## KNaMoF₆ (P-31c)
hybrid DFT (HSE06) results
maximum absolute site-projected moment within Mo spheres: 1.12 Bohr magnetons

## Tl₃PaPu₂S₆ (C2/m)
r2SCAN+rVV10 results
largest local spin moment inside an integration sphere: 4.96 Bohr magnetons

## YbCN₂ (Pnma)
r2SCAN shifted to the HSE06 gap + SOC results
refractive index n_a at 589 nm: 3.23
n (E ∥ b, λ = 589 nm): 2.98
refractive index at 589 nm for light polarized along c: 3.50

## inverse Heusler Fe₂CoGa
DFT (r2SCAN) results
compression modulus: 173 GPa

## RbHBrF (Cm)
r2SCAN+rVV10 results
unsigned quadrupole coupling constant (QCC) of H: 0.194 MHz
highest pure quadrupole resonance frequency of hydrogen: 0.147 MHz
zz component of the Br electric-field-gradient tensor in its principal axis system: 10.5 ×10²¹ V/m²
bromine electric field gradient (EFG) asymmetry parameter: 0.21
unsigned quadrupole coupling constant (QCC) of Br: 78.6 MHz
highest pure quadrupole resonance frequency of bromine: 39.6 MHz

## LiPaF6 (R-3)
DFT (r2SCAN) results
zz component of the F electric-field-gradient tensor in its principal axis system: 3.74 ×10²¹ V/m²
fluorine electric field gradient (EFG) asymmetry parameter: 0.17

## Mg₄Au₂Sn (R-3m)
DFT (r2SCAN) results
real permittivity ε′ at 633 nm: -14
absorptive part ε_2 of the complex permittivity for 633 nm light: 27

## erbium dialuminide (Fd-3m)
DFT (r2SCAN) results
real permittivity ε′ at 633 nm: 3.6
absorptive part ε_2 of the complex permittivity for 633 nm light: 39

## CaMg9Ag2 (I41/amd)
DFT (r2SCAN) results
reflectance at a wavelength of 450 nm: 78 %
reflectance at a wavelength of 550 nm: 77 %
reflectance at a wavelength of 633 nm: 79 %
reflectance at a wavelength of 650 nm: 80 %

## HfZrPt2Cu2In2 (P-4m2)
DFT (r2SCAN) results
ε_2^inter(3 eV): 15
ε_2^inter(5 eV): 14

## Mg₂Rh₂Al (P4/mbm)
DFT (r2SCAN) results
unscreened intraband plasma energy: 4.30 eV
smallest principal Drude plasma energy ħω_p: 2.75 eV
lowest plasmon excitation energy: 13.61 eV
interband absorption onset energy: 0.40 eV
solar absorptance of an opaque sample: 46 %
daylight transmittance of a 10 nm film: 30 %

## PdSn₃ (Cmcm)
DFT (r2SCAN) results
intraband plasma frequency: 6.52 eV
rms electron group velocity at E_F: 9.56 ×10⁵ m/s
λ × ρ_0: 11.4 ×10⁻¹⁶ Ω m²
minimum plasma frequency: 6.20 eV
maximum plasma energy ħω_p: 6.72 eV
ρ_0λ along the best axis: 10.8 ×10⁻¹⁶ Ω m²